Bi$_{2}$MgO$_{6}$ in P-31m, no. 162 / MACE-MPA-0 (machine-learned potential) (remark: without LO-TO splitting) / top zone-centre optical mode 533 cm⁻¹
Cu$_{2}$MgS$_{4}$Si in Pmn2$_{1}$, no. 31, +0.5% (001) biaxial strain / r2SCAN / conduction-band effective mass 0.28 mₑ